{"compound": "trigonal Co2 Ir1 Si5 Ti1", "space_group": "P3m1, No. 156", "system": "(0001)-plane biaxial strain: -1%", "method": "GGA-PBEsol", "DOS within ~0.2 eV of EF [states/eV per atom]": 0.566, "strain-induced change in total energy [meV per atom]": 2.110, "average in-plane stress (tensile positive) [GPa]": -1.550}
{"compound": "rhombohedral Ir3 Te2", "space_group": "R32, No. 155", "system": "lattice fixed to that of Pt3Te2", "method": "mBEEF", "DOS within ~0.2 eV of EF [states/eV per atom]": 0.670}
{"compound": "orthorhombic Au2 Mg1 Y1", "space_group": "Amm2, No. 38", "method": "HSE", "DOS within ~0.2 eV of EF [states/eV per atom]": 0.450, "mean Fermi velocity ⟨vF⟩ [10⁵ m/s]": 6.029, "VRH shear modulus G [GPa]": 23.01, "Hill-averaged Young's modulus [GPa]": 62.73, "total energy with respect to the P63/mmc structure [meV per atom]": 105.4, "Poisson's ratio from the Hill-averaged bulk and shear moduli": 0.363}
{"compound": "W5Ta", "space_group": "P4/mmm", "system": "-1% biaxial strain in the (001) plane", "method": "GGA-PBEsol", "DOS within ~0.2 eV of EF [states/eV per atom]": 0.404, "strain-induced change in total energy [meV per atom]": 5.458, "average in-plane stress (tensile positive) [GPa]": -5.580}